DFT results

In3Ga2AlP6 [No. 5] / DFT (LDA) / directionally averaged hole effective mass (harmonic mean) 0.182 mₑ
SnBiSbTe4 [No. 160] / r2SCAN+SOC (remark: doubtful: it includes the strain energy of another functional's geometry) / formation enthalpy -0.1 eV/atom
Mo3SnTe8, sheet / DFT (r2SCAN) (remark: doubtful: it includes the strain energy of another functional's geometry) / formation enthalpy -0.1 eV/atom
AlC2 [P6/mmm], on the lattice of AlB2 / DFT-PBE / electronic DOS in a window of about ±0.2 eV centered on the Fermi energy 0.436 states/eV per atom / mean Fermi velocity ⟨vF⟩ 8.329 10⁵ m/s / Drude plasma energy ħω_p averaged over directions 11.74 eV / ωp (basal plane) 13.04 eV / c-axis Drude plasma frequency 8.562 eV / mean ρ0 × λ over crystal directions 3.857 10⁻¹⁶ Ω m²
NaCl-type zinc sulfide / r2SCAN+rVV10 (remark: doubtful: it includes the strain energy of another functional's geometry) / ΔE relative to R3m (form 1) 281.5 meV/atom
TiTaSi [No. 62] / AM05 / formation enthalpy -0.7 eV/atom
BST50 (BaSrTi2O6) [No. 225], ε_[001] = -2%, uniaxial / CHGNet 0.3.0 (machine-learned potential) / V/N 13 Å³/atom
aluminum chloride (AlCl3) [No. 12], ε_[010] = -0.5%, uniaxial / PBE+D3(BJ) / frequency of the lowest Γ-point optical mode (negative values denote imaginary frequencies) 114.1 cm⁻¹ / mean electronic dielectric constant ε∞ 3.112 / mean long-wavelength refractive index 1.764; vs expt.: unstrained AlCl3 (C2/m): refractive index = 1.56 (at 589 nm)